First-principles data

(110) tetragonal CuLa4Zn surface (P4/mmm, no. 123), film thickness 10.5 Å | PBEsol | surface formation energy: 0.90 J/m2
rhombohedral Al3RhS6 (R-3, no. 148) | r2SCAN | m_e*: 0.70 m₀